| formula | space group | system | functional | remark | result |
|---|---|---|---|---|---|
| Fe3IrPt3Ni5 | Pmmm | - | DFT (LDA) | - | average DOS within approximately ±0.4 eV of the Fermi level 1.075 states/eV per atom; spin polarization near the Fermi level -37.19 %; largest on-site spin moment 2.909 μB |
| HfZr2CrF12 | R-3m | (0001) plane strained biaxially by +2.4% | DFT (PBEsol) | doubtful | average DOS within approximately ±0.4 eV of the Fermi level 0.585 states/eV per atom; spin polarization near the Fermi level 29.82 % |
| HfNbAlC | P63mc | - | DFT (PBE) | - | average DOS within approximately ±0.4 eV of the Fermi level 0.321 states/eV per atom |
| beta-Cu2P2O7 | C2/m | at a pressure of 6 GPa | DFT (PBEsol) | - | average DOS within approximately ±0.4 eV of the Fermi level 0.208 states/eV per atom; spin polarization near the Fermi level -41.22 %; largest on-site spin moment 0.622 μB |